Calculated properties

* Ni21Ge2B6 in Fm-3m, #225: DFT (r2SCAN) average volume of nickel atoms by Bader partitioning 10.0 Å^3, average volume of germanium atoms by Bader partitioning 13.3 Å^3, average volume of boron atoms by Bader partitioning 7.1 Å^3
* In2Ta3Se6 in P-6m2: r2SCAN+rVV10 average volume of indium atoms by Bader partitioning 25.2 Å^3, average volume of tantalum atoms by Bader partitioning 14.3 Å^3, average volume of selenium atoms by Bader partitioning 25.7 Å^3
* HfTiCoNi in F-43m, #216: DFT (r2SCAN) average volume of hafnium atoms by Bader partitioning 13.8 Å^3, average volume of titanium atoms by Bader partitioning 10.5 Å^3, average volume of cobalt atoms by Bader partitioning 17.3 Å^3, average volume of nickel atoms by Bader partitioning 17.1 Å^3
* MgCo2Ga in P4/mmm, #123: DFT (r2SCAN) average volume of magnesium atoms by Bader partitioning 5.3 Å^3, average volume of cobalt atoms by Bader partitioning 17.0 Å^3, average volume of gallium atoms by Bader partitioning 13.1 Å^3
* Mg3CuGa3 in C2/m, #12: DFT (r2SCAN) average volume of magnesium atoms by Bader partitioning 7.0 Å^3, average volume of copper atoms by Bader partitioning 20.6 Å^3, average volume of gallium atoms by Bader partitioning 28.6 Å^3
* Ca2BiZnO5 in Cmc21, #36: DFT (r2SCAN) average volume of calcium atoms by Bader partitioning 12.0 Å^3, average volume of bismuth atoms by Bader partitioning 16.0 Å^3, average volume of zinc atoms by Bader partitioning 11.1 Å^3, average volume of oxygen atoms by Bader partitioning 14.6 Å^3
* Eu3Al2As4 in C2/c, #15: r2SCAN+rVV10 average volume of europium atoms by Bader partitioning 21.5 Å^3, average volume of aluminum atoms by Bader partitioning 7.6 Å^3, average volume of arsenic atoms by Bader partitioning 37.0 Å^3
* NiGe4 in I4/mmm, #139: DFT (r2SCAN) average volume of nickel atoms by Bader partitioning 12.2 Å^3, average volume of germanium atoms by Bader partitioning 18.3 Å^3
* AgAsO4 in C2/c, #15: DFT (r2SCAN) average volume of silver atoms by Bader partitioning 16.5 Å^3, average volume of arsenic atoms by Bader partitioning 7.6 Å^3, average volume of oxygen atoms by Bader partitioning 16.0 Å^3
* GaSnS2 in I4/mcm, #140: DFT (r2SCAN) average volume of gallium atoms by Bader partitioning 13.0 Å^3, average volume of tin atoms by Bader partitioning 27.0 Å^3, average volume of sulfur atoms by Bader partitioning 28.2 Å^3
* Y3Pd2Zn7 in R-3m, #166: DFT (r2SCAN) average volume of yttrium atoms by Bader partitioning 16.7 Å^3, average volume of palladium atoms by Bader partitioning 20.0 Å^3, average volume of zinc atoms by Bader partitioning 17.8 Å^3
* C12H14Cl4N2Pt in P-1, #2: r2SCAN+rVV10 average volume of nitrogen atoms by Bader partitioning 13.1 Å^3, average volume of hydrogen atoms by Bader partitioning 5.4 Å^3, average volume of platinum atoms by Bader partitioning 20.9 Å^3, average volume of carbon atoms by Bader partitioning 9.4 Å^3, average volume of chlorine atoms by Bader partitioning 29.9 Å^3
* La7Co2Ag2 in Imm2: DFT (r2SCAN) average volume of lanthanum atoms by Bader partitioning 28.4 Å^3, average volume of cobalt atoms by Bader partitioning 25.3 Å^3, average volume of silver atoms by Bader partitioning 33.5 Å^3
* La4SnAs2S in P2/m, #10: r2SCAN+rVV10 average volume of lanthanum atoms by Bader partitioning 23.6 Å^3, average volume of tin atoms by Bader partitioning 41.4 Å^3, average volume of arsenic atoms by Bader partitioning 35.6 Å^3, average volume of sulfur atoms by Bader partitioning 32.1 Å^3
* Ba2LuReO6 in Fm-3m: DFT (r2SCAN) average volume of barium atoms by Bader partitioning 22.1 Å^3, average volume of lutetium atoms by Bader partitioning 11.3 Å^3, average volume of rhenium atoms by Bader partitioning 10.0 Å^3, average volume of oxygen atoms by Bader partitioning 13.0 Å^3
* La4InSn3 in Pmm2: DFT (r2SCAN) average volume of lanthanum atoms by Bader partitioning 27.3 Å^3, average volume of indium atoms by Bader partitioning 35.9 Å^3, average volume of tin atoms by Bader partitioning 38.3 Å^3
* RhPt5Zn4 in P4/mmm, #123: DFT (r2SCAN) average volume of rhodium atoms by Bader partitioning 13.9 Å^3, average volume of platinum atoms by Bader partitioning 17.7 Å^3, average volume of zinc atoms by Bader partitioning 10.1 Å^3
* ScRu2Si2 in Pbcm: DFT (r2SCAN) average volume of scandium atoms by Bader partitioning 10.2 Å^3, average volume of ruthenium atoms by Bader partitioning 18.3 Å^3, average volume of silicon atoms by Bader partitioning 13.1 Å^3
* CaCu2Zn2 in I4/mmm: DFT (r2SCAN) average volume of calcium atoms by Bader partitioning 14.1 Å^3, average volume of copper atoms by Bader partitioning 18.0 Å^3, average volume of zinc atoms by Bader partitioning 18.4 Å^3
* ScZr2Fe in Pnma, #62: DFT (r2SCAN) average volume of scandium atoms by Bader partitioning 13.2 Å^3, average volume of zirconium atoms by Bader partitioning 21.9 Å^3, average volume of iron atoms by Bader partitioning 24.8 Å^3
* LaNi3Ge2 in P63/mmc, #194: DFT (r2SCAN) average volume of lanthanum atoms by Bader partitioning 22.3 Å^3, average volume of nickel atoms by Bader partitioning 13.1 Å^3, average volume of germanium atoms by Bader partitioning 17.7 Å^3
* YTi2Ir3 in P4/mmm, #123: DFT (r2SCAN) average volume of yttrium atoms by Bader partitioning 14.3 Å^3, average volume of titanium atoms by Bader partitioning 8.6 Å^3, average volume of iridium atoms by Bader partitioning 22.5 Å^3
* Tl2ThTeO6 in Fm-3m, #225: DFT (r2SCAN) average volume of thallium atoms by Bader partitioning 24.0 Å^3, average volume of thorium atoms by Bader partitioning 17.4 Å^3, average volume of tellurium atoms by Bader partitioning 8.5 Å^3, average volume of oxygen atoms by Bader partitioning 13.3 Å^3
* TaBS in P-3m1: r2SCAN+rVV10 average volume of tantalum atoms by Bader partitioning 11.5 Å^3, average volume of boron atoms by Bader partitioning 8.6 Å^3, average volume of sulfur atoms by Bader partitioning 22.0 Å^3
* C8H8Cl2CoN2S2 in C2/c, #15: r2SCAN+rVV10 average volume of nitrogen atoms by Bader partitioning 17.0 Å^3, average volume of hydrogen atoms by Bader partitioning 4.4 Å^3, average volume of cobalt atoms by Bader partitioning 12.4 Å^3, average volume of carbon atoms by Bader partitioning 9.7 Å^3, average volume of sulfur atoms by Bader partitioning 25.6 Å^3, average volume of chlorine atoms by Bader partitioning 33.7 Å^3
* Sr3Cu3Zn in Cmcm, #63: DFT (r2SCAN) average volume of strontium atoms by Bader partitioning 22.4 Å^3, average volume of copper atoms by Bader partitioning 26.9 Å^3, average volume of zinc atoms by Bader partitioning 26.6 Å^3
* cubic perovskite CsCdF3 in Pm-3m, #221: DFT (r2SCAN) average volume of cesium atoms by Bader partitioning 31.6 Å^3, average volume of cadmium atoms by Bader partitioning 13.9 Å^3, average volume of fluorine atoms by Bader partitioning 14.7 Å^3
* SrAgZnGa2 in I-4m2: DFT (r2SCAN) average volume of strontium atoms by Bader partitioning 19.4 Å^3, average volume of silver atoms by Bader partitioning 23.2 Å^3, average volume of zinc atoms by Bader partitioning 19.0 Å^3, average volume of gallium atoms by Bader partitioning 21.8 Å^3
* Sr2Ca2CuCo3O12 in Pm, #6: r2SCAN+U average volume of strontium atoms by Bader partitioning 14.6 Å^3, average volume of calcium atoms by Bader partitioning 11.4 Å^3, average volume of copper atoms by Bader partitioning 7.3 Å^3, average volume of cobalt atoms by Bader partitioning 6.7 Å^3, average volume of oxygen atoms by Bader partitioning 11.5 Å^3
* C6H4BrClO in P21/c, #14: r2SCAN+rVV10 average volume of carbon atoms by Bader partitioning 10.3 Å^3, average volume of hydrogen atoms by Bader partitioning 5.3 Å^3, average volume of oxygen atoms by Bader partitioning 15.2 Å^3, average volume of bromine atoms by Bader partitioning 34.6 Å^3, average volume of chlorine atoms by Bader partitioning 30.7 Å^3
* Rb4Na2BiSb in P-6m2: r2SCAN+rVV10 average volume of rubidium atoms by Bader partitioning 34.2 Å^3, average volume of sodium atoms by Bader partitioning 14.8 Å^3, average volume of bismuth atoms by Bader partitioning 82.3 Å^3, average volume of antimony atoms by Bader partitioning 79.8 Å^3
* Rh6Ga5Al in Immm, #71: DFT (r2SCAN) average volume of rhodium atoms by Bader partitioning 17.1 Å^3, average volume of gallium atoms by Bader partitioning 10.8 Å^3, average volume of aluminum atoms by Bader partitioning 5.2 Å^3